DFT results

Calculations on a Zn atom (neighbours O at 2.05, 2.06, 2.09 and 2.12 Å; H at 1.64 Å; nearest metal Ga at 2.81 Å; 1.64 Å from the defect) at interstitial H (charge -1; as H on metal; nearest metals Zn at 1.6 Å, Zn at 1.8 Å, Ga at 2.8 Å, Ga at 2.9 Å and Ga at 3.1 Å) in a-GaZnO (Ga:Zn = 1:2) with LAK on r2SCAN geometries (remark: such values missed their lab check; a learned potential made the glass; usually not the lowest form at this charge; the sign means little, as η is near 1) yield a quadrupole coupling C_Q of ⁶⁷Zn of -22.8 MHz and a field-gradient asymmetry η of 0.90.